Rh3Si4 (Pnma): calculated and measured properties

Density
- expt.: 7.1 g/cm³ (Rh3Si4 type)
- expt.: 7.075 g/cm³ (orthorhombic, X-ray density)
- calculated, r2SCAN meta-GGA: 7.04 g/cm³